| Compound | Case | Method | Remark | Internal bias voltage at zero displacement field (top minus bottom electron barrier height) [V] |
|---|---|---|---|---|
| polar orthorhombic Hf0.5Zr0.5O2(111) thin film (space group Pca2_1) with platinum (111) top and bottom electrodes shorted together | 6 cation planes thick, ordered alloy, fcc Pt strained to fit the film, abrupt single-domain model, polarization counted from cubic fluorite, with 1/2 O added and 1/2 H added for each outermost cation at its top interface | RPBE on r2SCAN+rVV10 geometries | not checked against measurements; an electrode reconstructed; such voltages were far off in lab checks, mostly with the wrong sign | 0.41 |
| Ru/o-Hf0.5Zr0.5O2/Ru stack in short circuit ((111)-oriented Pca2_1 film, (0001)-oriented metal) | 6 cation planes thick, ordered alloy, hcp Ru strained to fit the film, abrupt single-domain model, polarization counted from cubic fluorite, with W in place of the metal of the electrode's first plane at its top interface | TASK on r2SCAN+rVV10 geometries | not checked against measurements; such voltages were far off in lab checks, mostly with the wrong sign | -0.57 |
| hexagonal wurtzite Al0.67Sc0.33N(0001) slab between the Ti-terminated (111) surfaces of two TiN electrodes shorted together | 8 cation planes thick, ordered alloy with zigzag chains of the rarer cation, rock-salt TiN strained to fit the film, single domain, with 1/3 O added for each outermost cation at its top interface | PBEsol on r2SCAN+rVV10 geometries | not checked against measurements; the electrode is strained by up to 5.6%; an interface reacted; sensitive to spin; carriers spilled into the film in r2SCAN+rVV10, so barriers and fields reflect a pinned band edge, not the interface; such voltages were far off in lab checks, mostly with the wrong sign | -0.47 |
| W/o-HfO2/W stack in short circuit ((001)-oriented Pca2_1 film, (110)-oriented metal) | 8 cation planes thick, bcc W strained to fit the film, abrupt single-domain model, polarization counted from cubic fluorite, with 1 O added for each outermost cation at its top interface | RPBE on r2SCAN+rVV10 geometries | not checked against measurements; such voltages were far off in lab checks, mostly with the wrong sign | -0.09 |